We ran r2SCAN meta-GGA on RhPd3ZnIn3 (R-3m, No. 166) and found that its formation energy is -0.52 eV per atom. When ScHf4Mo4Sn3B12 (P-3m1, No. 164) is calculated with DFT (PBEsol), the formation energy is -0.70 eV per atom. We ran r²SCAN+rVV10 on Ba4Pu2HfO10 (P2_1/c, No. 14) and found that its formation energy is -3.41 eV per atom. When Ba3NdInO6 (R-3c, No. 167) is calculated with HSE06 hybrid DFT, the formation energy is -2.61 eV per atom. When Cs2Ca4SiAs2 (P-3m1, No. 164) is calculated with r2SCAN meta-GGA, the formation energy is -0.81 eV per atom. When Bi5AlTiSi5O21 (P1, No. 1) is calculated with B3LYP, the formation energy is -2.36 eV per atom. We ran r²SCAN+rVV10 on Cs3C14 (P-1, No. 2) and found that its formation energy is -0.05 eV per atom. When Li2LaGeN3 (C2/m, No. 12) is calculated with HSE06 hybrid DFT, the formation energy is -0.66 eV per atom.